Simulation summary

Within PET-MAD-S 1.6 (machine-learned potential), VRu2Zn intermetallic (P4/mmm) is found to have a mean atomic volume of 13.3 Å³/atom.